DFT-r2SCAN gives Sc2Pd2Sn (P4/mbm) an atomic volume of 19 Å3/atom.